Computed values

Q: What does DFT (LDA) give for Se3TeW2 (space group P-6m2) (P3m1-type order, 15% pairs of dissimilar atoms)?
A: The electron band mass is 0.40 m_0.

Task: estimate the DFT (PBE) result for Al2GaLuO6 (space group R3) ((10-10) in-plane biaxial strain of +2.4%).
Answer: electron band mass 0.35 m_0

Task: estimate the DFT (r2SCAN) result for BiF6Rb (space group R-3).
Answer: electron band mass 1.16 m_0

Task: estimate the DFT (PBEsol) result for Cd2MnTe4Zn (space group Cm).
Answer: electron band mass 1.19 m_0